With r2SCAN+D3(BJ), we obtain for NbTe$_{3}$ [#11] an energy of formation of -0.4 eV per atom.
Calculations on GaNi$_{6}$Zr [#123] with MACE-MPA-0 (machine-learned potential) yield an energy of formation of -0.4 eV per atom.
With DFT-PBEsol, we obtain for CoNb$_{2}$O$_{6}$ (cobalt niobate) [#12] an energy of formation of -2.2 eV per atom.
With hybrid DFT (HSE06), we obtain for Mo$_{3}$Pt$_{2}$W$_{3}$ [#115] (remark: doubtful: it includes the strain energy of another functional's geometry) an energy of formation of 0.0 eV per atom.
Calculations on Nb$_{3}$Si$_{2}$Sn$_{2}$Ti [#164] (P-3m1 order with 5% unlike pairs) with DFT (r2SCAN) yield an energy of formation of -0.3 eV per atom.
With DFT (r2SCAN), we obtain for In3AlN2Sb2 [Pmm2] an energy of formation of 0.0 eV per atom.
With DFT (r2SCAN), we obtain for CdCsLuTe$_{3}$ [#63] an energy of formation of -1.3 eV per atom.
With vdW-DF-cx, we obtain for Pt$_{3}$Si$_{4}$ [#12] (remark: doubtful: it includes the strain energy of another functional's geometry) an energy of formation of -0.5 eV per atom.